First-principles data

compound; system; functional; remark; result
α-cristobalite SiO2(101) surface with a single-silanol density of 4.9 nm⁻²; "reaction O-Si(nPr)(OMe)2* + H2O → O-Si(OH)(OMe)2* + C3H8 (co-reactant's ligand exchange; following O-H* + Si(nPr)(OMe)3 → O-Si(nPr)(OMe)2* + MeOH; the grafted Si is bonded to one O of the surface), 1.63 nm² slab cell"; RPBE//r2SCAN+rVV10; "r2SCAN+rVV10 missed its lab check on barriers; a higher saddle may lie on the way"; "energy barrier measured from the adsorbed state 2.34 eV; apparent activation energy (TS relative to the separated reactants) 2.10 eV; reverse barrier from the adsorbed products 3.06 eV"
clean Si(001)-2×1 with +1.5% in-plane biaxial strain; reaction SiH4(g) → SiH3* + H* (dissociative adsorption) at the two atoms of one dimer (bare Si and bare Si), 2.44 nm² slab cell; r2SCAN+rVV10; this method missed its lab check on barriers; "energy barrier measured from the adsorbed state 0.19 eV; apparent activation energy (TS relative to the separated reactants) -0.21 eV; reverse barrier 2.04 eV"
otherwise adsorbate-free Si(001)-(2×1) capped by one monolayer of Ge; "reaction GeH2* → Ge* + H2(g) (elimination from an adsorbed fragment; the group's H leaves with one of its own H atoms) bridging neighbouring atoms of two dimers in one row (Ge and Ge), 2.36 nm² slab cell"; HSE06-D3(BJ)//r2SCAN+rVV10; "not checked against measurements; other bonds change too; the surface rearranged as it relaxed"; "activation energy 1.19 eV; reverse barrier from the adsorbed products 0.98 eV"